| formula | case | theory | remark | C_Q (e²qQ/h) of ¹⁷O [MHz] | asymmetry parameter η of the electric field gradient tensor |
|---|---|---|---|---|---|
| a-InGaZnO4 cooled at a rate of 270 × 10¹² K/s | O atom (bonded to 2 In and 1 Ga; 2.97 Å from the defect) at interstitial H (charge -1; as a hydroxyl; nearest metals Ga at 2.3 Å, Ga at 2.6 Å, In at 2.9 Å, Ga at 2.9 Å and Zn at 3.0 Å) | DFT (r2SCAN) | such values missed their lab check; a learned potential made the glass; metals trap two of the electrons, and in HSE06 such forms are almost never as stable as charge +1; includes a lasting rearrangement of the glass | 5.43 | 0.55 |